Computed values

| compound | case | theory | remark | result |
|---|---|---|---|---|
| amorphous HfO<sub>2</sub> with 6.7×10¹⁴ OH/cm² | reaction O-H* + HfCp(OMe)3 → O-Hf(C5H5)(OMe)2* + MeOH (HfCp(OMe)3 = (cyclopentadienyl)trimethoxohafnium) at a full inhibitor layer of butanethiol (bound by BuSH + OH* → C4H9S* + H2O; 3.3 per nm²), at a gas pressure of 10 Pa, in a 1.19 nm² simulation cell | transition-state theory on optB88-vdW//r2SCAN+rVV10 | not checked against measurements; a surface atom is drawn up, over an unknown barrier; an unconfirmed saddle; one patch of a glass that a learned potential made; with estimated vibrations | log10 k<sub>fwd</sub> (k<sub>fwd</sub> in s⁻¹, adsorbed reactant) at 250 °C -1.6 |
| bare TiN(100) | reaction C4H7O2* + H2 → nPrCOOH + H* at a full inhibitor layer of butanoic acid (bound by nPrCOOH → C4H7O2* + ½ H2; 5.6 per nm²), 1.78 nm² cell, gas at 10 Pa | transition-state theory on rev-vdW-DF2//r2SCAN+rVV10 | r2SCAN+rVV10 missed its lab check on layers' densities and losses; other bonds change too | Arrhenius activation energy for reaction from the adsorbed state (250 °C) 2.52 eV; log10 k<sub>fwd</sub> (k<sub>fwd</sub> in s⁻¹, adsorbed reactant) at 250 °C -14.2; lg(k<sub>rev</sub>/s⁻¹), T = 250 °C 4.2; Arrhenius activation energy for desorption of the gaseous product at 250 °C 1.17 eV; log10 of the desorption rate constant of the gaseous product in s⁻¹ at 250 °C 8.1; log10 of the reactive sticking coefficient at 250 °C -26.6 |